{"formula": "monoclinic HfO2", "sg": "P21/c", "case": "Tc on Hf's site, charge +1, spin 1, about C1 symmetry, nucleus: O with 1 Tc at 1.97 Å and 2 Hf at 2.11 to 2.15 Å, 1.97 Å from the atom with the most spin", "xc": "HSE", "isotropic ¹⁷O HFCC [MHz]": -2.22, "A_dip(¹⁷O) (A∥ = A_iso + 2A_dip) [MHz]": -6.61, "nuclear quadrupole coupling constant of ¹⁷O [MHz]": -5.03, "η_EFG": 0.13, "spin-up minus spin-down electron count in the atom's Voronoi cell [electrons]": 0.111, "site-projected net spin of s character (PAW sphere) [electrons]": 0.001}